Calculated properties

regular Si-Si bond with added Cl near the interface of SiO2 on Si0.75Ge0.25(001) strained to Si, 1.6 angstroms inside the Si0.75Ge0.25 from interface 1
functional: HISS
remark: one site in one model; the passivant doesn't stay bonded at the defect; the defect moves or rebonds away from this site; its depth differs with its charge; the same calculation in HSE06 missed its lab check
(+1/0) charge transition level above the VBM of Si0.75Ge0.25: 0.17 eV
(0/-1) charge transition level above the VBM of Si0.75Ge0.25: 0.78 eV

α-cristobalite SiO2(101) with 4.9 single silanols per nm², loss peak (mostly the O-H stretch of weakly hydrogen-bonded OH bonded to Si) in the infrared difference spectrum (after less before, reacting groups only, field normal to the surface, 20 cm-1 line width) of the step O-HfCl3* + MeNH2 → O-HfCl2(NHMe)* + HCl (earlier: HfCl4 binds at O-H and loses Cl as HCl), 1.6 nm² cell
functional: r²SCAN+rVV10
remark: such values missed their lab check in r2SCAN+rVV10; the product may have lower forms
harmonic frequency: 3775 cm⁻¹

reaction Pt(CH3)2(CO)2* → Pt(CH3)(CO)2* + CH3* on Si-terminated PtSi(011) (axes b < a < c) precovered with 2.5 H per nm², 1.58 nm² surface supercell
functional: optB88-vdW//rev-vdW-DF2
remark: the same calculation in rev-vdW-DF2 missed its lab check on clean surfaces' barriers
Ea,app (from the gas-phase reactant): -1.20 eV
difference in gas-referenced transition-state energy between the covered and clean surfaces (covered − clean): -0.11 eV

(100)-oriented LiF surface, ligand transfer F* + Ga(CH3)3 → CH3* + GaF(CH3)2, which hands CH3 to a top Li atom (originally bonded to 5 F), surface unit cell of 1.18 nm²
functional: ωB97M-V//r²SCAN+rVV10
remark: r2SCAN+rVV10 missed its lab check on barriers; no saddle was found; the ligand ends on another atom
activation energy Ea, referenced to the adsorbed state: 2.96 eV

interstitial hydrogen near the interface between SiO2 and Ge(001), depth 7.2 Å in Ge (interface 2), bonded to 2 Ge in charge state +1 and to 1 Ge in charge state -1
functional: r2SCAN
remark: one site in one model; the same calculation in HSE06 missed its lab check
U_eff (q = 0): -0.07 eV

gas-phase reaction TiCl3(OSiMe3) → TiCl3 + OSiMe3
functional: a collision-limit estimate on r²SCAN-D4//PBE0-D3(BJ)
remark: not checked against measurements
upper-limit estimate of log10(k∞ / s⁻¹) at T = 200 °C: -33.3
upper-limit estimate of log10(k∞ / s⁻¹) at T = 300 °C: -24.1
upper-limit estimate of log10(k∞ / s⁻¹) at T = 400 °C: -17.6

FE-phase ZrO2 (Pca21) with [Al] = 6.25% of cation sites, compensating [V_O] = 1.56% of O sites and the dopants filling consecutive cation c-planes one by one, stress-free Zr30Al2O63 cell, monodomain, 1 = long axis, 3 = polarization direction with fluorite as the nonpolar reference
functional: HSE06
remark: not checked against measurements
piezoelectric tensor component d33: -1.8 pm/V
piezoelectric tensor component d31: -7.2 pm/V
piezoelectric tensor component d32: -1.7 pm/V
piezoelectric tensor component d15: -6.8 pm/V
piezoelectric tensor component d24: 7.6 pm/V
thin-film piezoelectric coefficient d33,f along c, substrate-clamped: -3.78 pm/V

theta-Al2O3, diffusion of interstitial N, path: the lowest for long-range travel along one line, charge -1
functional: HSE06
remark: not checked against measurements
lowest principal value of the elastic dipole difference, saddle point minus orientation-averaged ground state (positive = expansive): -6.3 eV
middle principal value of the elastic dipole difference between the transition state and the orientational average of the ground state, positive for expansion: -2.3 eV
largest principal value of the saddle-point elastic dipole tensor relative to the orientationally averaged ground-state dipole tensor (positive for lattice expansion): 4.7 eV